First-principles data

Formula & Symmetry & Theory & Result \\
\hline
MoCaKCl$_{6}$ & P$\bar{3}$1c & r2SCAN+U+rVV10 & fully spin-polarised energy range at the top of the valence band 0.99 eV; opposite-spin CBM relative to the overall CBM 0.39 eV \\
Ni$_{4}$MgSb & F$\bar{4}$3m & r²SCAN & unscreened Drude ħω_p 3.11 eV; first (lowest) plasmon energy 16.36 eV; Q$_{LSP}$ (−ε′/ε″) at 633 nm 0.23; percentage of solar radiation absorbed by an opaque slab 38 %; visible transmittance T$_{vis}$ at a film thickness of 10 nm 22 %; average interband ε₂ between 800 and 2500 nm 50 \\
Pa$_{2}$BiCs$_{3}$O$_{9}$ & P$\bar{3}$m1 & r²SCAN & Bader partial charge averaged over Cs sites 0.83 e; Bader partial charge averaged over Bi sites 2.50 e; Bader partial charge averaged over Pa sites 2.95 e; Bader partial charge averaged over O sites -1.21 e \\
Al$_{4}$AuSrGe$_{2}$ & R$\bar{3}$m & r²SCAN & stiffness coefficient c$_{11}$ 148 GPa; stiffness coefficient c$_{12}$ 45.4 GPa; stiffness coefficient c$_{13}$ 39.1 GPa; stiffness coefficient c$_{33}$ 126 GPa; stiffness coefficient c$_{44}$ 43.1 GPa; stiffness coefficient c$_{14}$ 14.2 GPa \\
ZrAg4 & Pnma & r²SCAN & D(E$_{F}$) 0.43 per eV per atom \\
Pt4Cu3 & C2/m & r²SCAN & lightness in the CIE L*a*b* color space 86; redness (a*) 1; CIELAB b* 4; C* (CIELAB color) 4 \\
Sr2Sn3 & P4/mbm & r²SCAN & EFG V$_{zz}$ (Sr) 3.80 ×10²¹ V/m²; EFG asymmetry parameter η at the Sr site 0.41; magnitude of the Sr quadrupole coupling constant 28.0 MHz; highest zero-field quadrupole resonance frequency of the Sr nuclei 4.60 MHz \\
Pa$_{3}$Fr$_{4}$Si$_{4}$O$_{17}$ & C2/m & r²SCAN & 6d orbital population per Pa atom (occupied states) 1.6; occupied Pa 6d band centre relative to E$_{F}$ -6.43 eV; 5f orbital population per Pa atom (occupied states) 1.5; occupied Pa 5f band centre relative to E$_{F}$ -4.27 eV; 3p orbital population per Si atom (occupied states) 0.9; occupied Si 3p band centre relative to E$_{F}$ -7.51 eV \\
Ga$_{3}$PtLa$_{2}$ & Pmm2 & r²SCAN & stiffness coefficient c$_{11}$ 80.4 GPa; stiffness coefficient c$_{12}$ 64.8 GPa; stiffness coefficient c$_{13}$ 56.6 GPa; stiffness coefficient c$_{22}$ 131 GPa; stiffness coefficient c$_{23}$ 70.1 GPa; stiffness coefficient c$_{33}$ 146 GPa \\
Cd$_{2}$AsCl$_{2}$ & P2$_{1}$/c & r2SCAN+rVV10 & energy separation between the two highest valence bands 0.78 eV \\
AcBrF2 & Cmcm & r²SCAN & 2p orbital population per F atom (occupied states) 5.4; F 2p-band center vs. VBM (occupied states) -3.79 eV \\
VLa$_{3}$N$_{5}$ & I4/mcm & r²SCAN & NN V–N separation 1.79 Å; NN La–N separation 2.48 Å \\